crystal & system & method & remark & result \\
\hline
in-layer H interstitial defect in free-standing ML 1T-PtSe$_2$ & - & HSE06 & the same atoms are lower as another defect; a charge is only barely stable; such values missed their lab check & trap level E$_t$ − E$_v$ (+/0) 0.04 eV; trap depth E$_c$ − E$_t$ (+/0) 1.94 eV; CTL (+1/0) w.r.t. vacuum -6.10 eV \\
zincblende AlP & 300 K, relaxation-time approximation & PBEsol (partly with r²SCAN force constants) + Boltzmann transport (3- and 4-phonon and isotope scattering) & - & phonon mean free path Λ corresponding to a normalized cumulative thermal conductivity of 10% 32 nm; phonon mean free path Λ corresponding to a normalized cumulative thermal conductivity of 50% 290 nm; phonon mean free path Λ corresponding to a normalized cumulative thermal conductivity of 90% 2500 nm \\
short-circuited W(110)/Hf$_{0.5}$Zr$_{0.5}$O$_2$(001)/W(110) capacitor with a polar Pca2_1 film & 8 cation planes thick, ordered alloy, bcc W strained to fit the film, abrupt single-domain model, polarization counted from cubic fluorite, planes counted from the interface that the polarization points away from & r²SCAN+rVV10 & not checked against measurements & mean Bader charge per cation in cation plane 1 2.45 e; mean Bader charge per cation in cation plane 2 2.67 e; mean Bader charge per cation in cation plane 3 2.67 e; mean Bader charge per cation in cation plane 4 2.67 e; mean Bader charge per cation in cation plane 5 2.67 e; mean Bader charge per cation in cation plane 6 2.67 e \\
gas-phase dissociative electron attachment e⁻ + CF3COMe → CF3CO + CH3⁻ & parent molecule: 1,1,1-trifluoroacetone & r²SCAN-D4//ωB97X-D3(BJ) & not checked against measurements & thermochemical threshold at 0 K 3.67 eV \\